Calculated properties

We ran RPBE on rescaled r2SCAN geometries on a pair of substitutional manganese atoms on the Ru sublattice of Ru in No. 194 (96-site supercell, r = 3.78 Å, lattice-site spacing 3.79 Å, 4 shared neighbours of the host, ↑↑ moments) (remark: the same calculation in r2SCAN missed its lab check on indium's pairs in Cu and Ag; the functionals find different magnetic states) and found that its Eb (positive if bound) is 0.004 eV.